DFT results

At the r2SCAN+rVV10 level, the band of the rock of CH3 bonded to N (mixed with the rock of CH3 bonded to C; rock of CH2 bonded to C and N; the lower in wavenumber of 2 such; 7 modes per cell) at the reacting site after the step Hf(NEtMe)4 → Hf(NEtMe)3* + NEtMe* on bare α-quartz SiO2(0001), closed by siloxane bridges (supercell cross-section 1.4 nm²) (remark: such values missed their lab check in r2SCAN+rVV10; the product may have lower forms) shows a harmonic freq. (intensity-weighted avg.) of 1118 cm^-1 and a vibrational wavenumber in the harmonic approximation with hydrogen exchanged for deuterium of 889 cm^-1. According to r2SCAN+rVV10, the band of the antisymmetric C-H stretch of CH3 bonded to N (6 modes per cell) at the reacting site after the step Si-H* + Hf(NEtMe)4 → Si-Hf(NEtMe)3* + HNEtMe on Si(111), with one H on each top Si atom (1.2 nm² cell) (remark: the product may have lower forms) has a harmonic freq. (intensity-weighted avg.) of 3013 cm^-1, an anharmonic frequency (Morse estimate) of 2878 cm^-1 and a vibrational wavenumber in the harmonic approximation with hydrogen exchanged for deuterium of 2230 cm^-1.